Calculated properties

We ran r²SCAN on AlGaLi4Mg2 (#115) and found that its r2SCAN electron-phonon resistivity at 300 K in the lowest-resistivity direction is 8.61 μΩ cm, its maximum-to-minimum directional resistivity ratio from the r²SCAN functional is 1.16, its phonon-limited resistivity at 77 K from the Ziman formula (r2SCAN) is 1.14 μΩ cm, its temperature coefficient of the phonon-limited resistivity at 300 K in r2SCAN is 0.387 % per K, its Drude relaxation time at 300 K (r2SCAN) is 14.3 fs and its ħω_p (r²SCAN) is 6.15 eV.

When antiperovskite Sc3InN (Pm-3m) is calculated with r²SCAN, the r2SCAN electron-phonon resistivity at 300 K in the lowest-resistivity direction is 21.50 μΩ cm, the maximum-to-minimum directional resistivity ratio from the r²SCAN functional is 1.00, the phonon-limited resistivity at 77 K from the Ziman formula (r2SCAN) is 1.61 μΩ cm, the temperature coefficient of the phonon-limited resistivity at 300 K in r2SCAN is 0.423 % per K, the Drude relaxation time at 300 K (r2SCAN) is 25.8 fs and the ħω_p (r²SCAN) is 2.97 eV.

We ran r²SCAN on BBeZr (#194) and found that its r2SCAN electron-phonon resistivity at 300 K in the lowest-resistivity direction is 13.72 μΩ cm, its maximum-to-minimum directional resistivity ratio from the r²SCAN functional is 1.10, its phonon-limited resistivity at 77 K from the Ziman formula (r2SCAN) is 1.01 μΩ cm, its phonon-limited TCR at 300 K is 0.464 % per K, its Drude relaxation time at 300 K (r2SCAN) is 11.0 fs and its ħω_p (r²SCAN) is 5.60 eV.

We ran r²SCAN on C2ReTb2 (#62) and found that its r2SCAN electron-phonon resistivity at 300 K in the lowest-resistivity direction is 40.88 μΩ cm.

We ran r²SCAN on ErS2Sr (#166) and found that its r2SCAN electron-phonon resistivity at 300 K in the lowest-resistivity direction is 19.20 μΩ cm.

When Be3Ni2Si (#160) is calculated with r²SCAN, the r2SCAN electron-phonon resistivity at 300 K in the lowest-resistivity direction is 24.51 μΩ cm.

We ran r²SCAN on Mg4Zr3N7 (R3) and found that its r2SCAN electron-phonon resistivity at 300 K in the lowest-resistivity direction is 63.16 μΩ cm, its maximum-to-minimum directional resistivity ratio from the r²SCAN functional is 1.03, its phonon-limited resistivity at 77 K from the Ziman formula (r2SCAN) is 3.55 μΩ cm, its phonon-limited TCR at 300 K is 0.476 % per K, its Drude relaxation time at 300 K (r2SCAN) is 18.6 fs and its ħω_p (r²SCAN) is 2.03 eV.

We ran r²SCAN on Os4ReZr5 (#12) and found that its r2SCAN electron-phonon resistivity at 300 K in the lowest-resistivity direction is 2.96 μΩ cm.

We ran r²SCAN on Cu3Ga6Y2Zn8 (#166) and found that its r2SCAN electron-phonon resistivity at 300 K in the lowest-resistivity direction is 15.29 μΩ cm, its maximum-to-minimum directional resistivity ratio from the r²SCAN functional is 1.34, its phonon-limited resistivity at 77 K from the Ziman formula (r2SCAN) is 3.29 μΩ cm, its temperature coefficient of the phonon-limited resistivity at 300 K in r2SCAN is 0.353 % per K, its Drude relaxation time at 300 K (r2SCAN) is 13.6 fs and its ħω_p (r²SCAN) is 4.41 eV.

When Mg3B2O2 (R-3m) is calculated with r²SCAN, the r2SCAN electron-phonon resistivity at 300 K in the lowest-resistivity direction is 30.61 μΩ cm, the maximum-to-minimum directional resistivity ratio from the r²SCAN functional is 73.06, the phonon-limited resistivity at 77 K from the Ziman formula (r2SCAN) is 0.89 μΩ cm, the temperature coefficient of the phonon-limited resistivity at 300 K in r2SCAN is 0.645 % per K, the Drude relaxation time at 300 K (r2SCAN) is 15.5 fs and the ħω_p (r²SCAN) is 2.63 eV.

We ran r²SCAN on NiSi2YZn (#119) and found that its r2SCAN electron-phonon resistivity at 300 K in the lowest-resistivity direction is 11.47 μΩ cm, its maximum-to-minimum directional resistivity ratio from the r²SCAN functional is 1.25, its phonon-limited resistivity at 77 K from the Ziman formula (r2SCAN) is 1.63 μΩ cm, its temperature coefficient of the phonon-limited resistivity at 300 K in r2SCAN is 0.383 % per K, its Drude relaxation time at 300 K (r2SCAN) is 21.9 fs and its ħω_p (r²SCAN) is 4.26 eV.

When Dy2LiRh (#225) is calculated with r²SCAN, the r2SCAN electron-phonon resistivity at 300 K in the lowest-resistivity direction is 17.81 μΩ cm, the maximum-to-minimum directional resistivity ratio from the r²SCAN functional is 1.00, the phonon-limited resistivity at 77 K from the Ziman formula (r2SCAN) is 3.41 μΩ cm, the temperature coefficient of the phonon-limited resistivity at 300 K in r2SCAN is 0.358 % per K, the Drude relaxation time at 300 K (r2SCAN) is 13.0 fs and the ħω_p (r²SCAN) is 4.60 eV.

We ran r²SCAN on CaNa2Si4 (#166) and found that its r2SCAN electron-phonon resistivity at 300 K in the lowest-resistivity direction is 21.21 μΩ cm.

We ran r²SCAN on B8CHgTi6 (#160) and found that its r2SCAN electron-phonon resistivity at 300 K in the lowest-resistivity direction is 8.68 μΩ cm, its maximum-to-minimum directional resistivity ratio from the r²SCAN functional is 6.44, its phonon-limited resistivity at 77 K from the Ziman formula (r2SCAN) is 1.25 μΩ cm, its temperature coefficient of the phonon-limited resistivity at 300 K in r2SCAN is 0.432 % per K, its Drude relaxation time at 300 K (r2SCAN) is 39.9 fs and its ħω_p (r²SCAN) is 3.19 eV.

When Hf4C3N (Pm-3m) is calculated with r²SCAN, the r2SCAN electron-phonon resistivity at 300 K in the lowest-resistivity direction is 14.12 μΩ cm, the maximum-to-minimum directional resistivity ratio from the r²SCAN functional is 1.00, the phonon-limited resistivity at 77 K from the Ziman formula (r2SCAN) is 1.32 μΩ cm, the temperature coefficient of the phonon-limited resistivity at 300 K in r2SCAN is 0.480 % per K, the Drude relaxation time at 300 K (r2SCAN) is 13.6 fs and the ħω_p (r²SCAN) is 5.04 eV.

When B4Ca (#127) is calculated with r²SCAN, the r2SCAN electron-phonon resistivity at 300 K in the lowest-resistivity direction is 22.59 μΩ cm, the maximum-to-minimum directional resistivity ratio from the r²SCAN functional is 1.22, the ρ_ph(77 K) from Ziman's resistivity formula is 1.79 μΩ cm, the temperature coefficient of the phonon-limited resistivity at 300 K in r2SCAN is 0.523 % per K, the Drude relaxation time at 300 K (r2SCAN) is 25.0 fs and the ħω_p (r²SCAN) is 2.77 eV.